Simulation summary

Zr2Ti3Al (R-3m) was studied in SevenNet-0 (machine-learned potential), where its lowest zone-center optical phonon frequency (negative if imaginary) equals 57.36 1/cm.
Within r2SCAN meta-GGA, FrBr2 (C2/m, no. 12) is found to have an a of 7.145 Å, a b of 7.144 Å, a c of 11.67 Å, a density of 4.479 g/cm^3, an average nearest-neighbor distance of 3.046 Å and a cell angle beta (conventional cell) of 107.7 degrees.